DFT results

With r2SCAN+SOC, we obtain for Fe5Ge2 (space group C2/m) a MAE density of 0.022 MJ/m³ and a magnetic anisotropy ΔE of 0.0024 meV per magnetic atom.